Within DD-PBE0 on HSE06 geometries, B on Ga's site next to F on N's site in wurtzite GaN (P63mc) (charge +1, spin 1/2, about C1 symmetry, nucleus: Ga with 4 N at 1.93 to 1.96 Å, 3.15 Å from the atom with the most spin) (remark: this charge is never the stable one; the isotropic part lacks core polarization) is found to have an isotropic ⁶⁹Ga hyperfine coupling a of 91.5 MHz and an axial ⁶⁹Ga hyperfine coupling b (A∥ = a + 2b) of 3.54 MHz.

Within DD-PBE0 on HSE06 geometries, a chlorine–gallium defect pair (Cl(O)–Ga(Al)) in corundum (Al2O3) (charge +2, spin 1/2, about C1 symmetry, nucleus: Ga with 4 O at 1.80 to 2.11 Å and 1 Cl at 2.33 Å, part of the defect, 2.63 Å from the atom with the most spin) (remark: the isotropic part lacks core polarization) is found to have an isotropic ⁶⁹Ga hyperfine coupling a of -21.6 MHz and an axial ⁶⁹Ga hyperfine coupling b (A∥ = a + 2b) of 0.59 MHz.

A silicon–vacancy defect pair (Si(Ga)–V(Ga)) in zinc-blende GaAs (#216) (charge -1, spin 1/2, about C1 symmetry, nucleus: Ga with 4 As at 2.46 to 2.49 Å, 5.87 Å from the atom with the most spin) was studied in HSE06 hybrid DFT (remark: the isotropic part lacks core polarization), where its isotropic ⁶⁹Ga hyperfine coupling a equals 43.2 MHz and its axial ⁶⁹Ga hyperfine coupling b (A∥ = a + 2b) equals 8.36 MHz.

Within HSE06 hybrid DFT, a hafnium–oxygen defect pair (Hf(Ga)–O(i)) in β-Ga2O3 (charge 0, spin 1/2, on the Ga site with 6 O at a mean 2.00 Å, about C1 symmetry, nucleus: Ga with 6 O at 1.86 to 2.19 Å, 3.34 Å from the atom with the most spin) (remark: this charge is never the stable one; the isotropic part lacks core polarization) is found to have an isotropic ⁶⁹Ga hyperfine coupling a of -30.5 MHz and an axial ⁶⁹Ga hyperfine coupling b (A∥ = a + 2b) of 0.88 MHz.

An arsenic–gallium defect pair (As(Si)–Ga(Si)) in α-quartz SiO2 (#154) (charge +1, spin 1/2, about C1 symmetry, nucleus: Ga with 4 O at 1.75 to 1.94 Å, part of the defect, 1.94 Å from the atom with the most spin) was studied in PBEsol on HSE06 geometries (remark: HSE06, which gave the structure, may spread the hole too far; the isotropic part lacks core polarization), where its isotropic ⁶⁹Ga hyperfine coupling a equals -58.8 MHz and its axial ⁶⁹Ga hyperfine coupling b (A∥ = a + 2b) equals -0.88 MHz.

A gallium–gallium defect pair (Ga(In)–Ga(In)) in bixbyite In2O3 (#206) (charge +1, spin 1/2, on the In site with 6 O at a mean 2.18 Å and the In site with 6 O at a mean 2.19 Å, about C1 symmetry, nucleus: Ga with 6 O at 1.97 to 2.09 Å, part of the defect, 2.08 Å from the atom with the most spin) was studied in HSE06 hybrid DFT (remark: the isotropic part lacks core polarization), where its isotropic ⁶⁹Ga hyperfine coupling a equals -53.4 MHz and its axial ⁶⁹Ga hyperfine coupling b (A∥ = a + 2b) equals 0.73 MHz.

Within DD-PBE0 on HSE06 geometries, a gallium–vacancy defect pair (Ga(Al)–V(N)) in wurtzite AlN (#186) (charge -2, spin 1/2, about Cs symmetry, nucleus: Ga with 3 N at 2.03 to 2.06 Å, part of the defect, 2.75 Å from the atom with the most spin) (remark: the isotropic part lacks core polarization) is found to have an isotropic ⁶⁹Ga hyperfine coupling a of -75.1 MHz and an axial ⁶⁹Ga hyperfine coupling b (A∥ = a + 2b) of -8.96 MHz.

Within r2SCAN on HSE06 geometries, Cr on Ga's site in zinc-blende GaP (F-43m) (charge 0, spin 3/2, about C3v symmetry, nucleus: Ga with 4 P at 2.35 to 2.36 Å, 3.96 Å from the atom with the most spin, mean of 3 alike) (remark: the isotropic part lacks core polarization; in a test radical the isotropic part was over 25% off the all-electron value) is found to have an isotropic ⁶⁹Ga hyperfine coupling a of 47.1 MHz and an axial ⁶⁹Ga hyperfine coupling b (A∥ = a + 2b) of 2.31 MHz.